{"formula": "(Ca, Zr)-codoped w-AlN with Ca on 16.7% and Zr on 16.7% of cation sites", "case": "(0001) film at 0% biaxial strain, one quasi-random Al32Ca8Zr8N48 cell, single domain", "xc": "r2SCAN", "remark": "not checked against measurements", "piezoelectric tensor component e33 [C/m2]": 1.67, "piezoelectric tensor component e31 [C/m2]": -0.75, "piezoelectric tensor component e15 [C/m2]": -0.31, "e31,f [C/m2]": -1.60}
{"formula": "polar Pca2₁ phase of Hf0.75Zr0.25O2 with 12.5 cat.% La and compensating vacancies on 3.12% of O sites", "case": "stress-free, one quasi-random Hf21Zr7La4O62 cell, single domain, axis 1 the long one and 3 along the polarization as counted from fluorite", "xc": "r2SCAN+rVV10", "remark": "not checked against measurements; functionals disagree widely", "piezoelectric tensor component e33 [C/m2]": 0.04}
{"formula": "wurtzite-type Al0.67Sc0.33N with boron substituted on 8.33% of the cation sites", "case": "(0001) film at 0% biaxial strain, one quasi-random Al28Sc16B4N48 cell, single domain", "xc": "PBEsol", "remark": "not checked against measurements", "piezoelectric tensor component e33 [C/m2]": 2.34, "piezoelectric tensor component e31 [C/m2]": -0.85, "piezoelectric tensor component e15 [C/m2]": -0.25, "e31,f [C/m2]": -2.53}
{"formula": "(Mg, Ti)-codoped w-AlN with Mg on 8.33% and Ti on 8.33% of cation sites", "case": "(0001) film at -2% biaxial strain, one quasi-random Al40Mg4Ti4N48 cell, single domain", "xc": "PBEsol", "remark": "not checked against measurements", "piezoelectric tensor component e33 [C/m2]": 1.45, "piezoelectric tensor component e31 [C/m2]": -0.74, "piezoelectric tensor component e15 [C/m2]": -0.43, "e31,f [C/m2]": -1.24}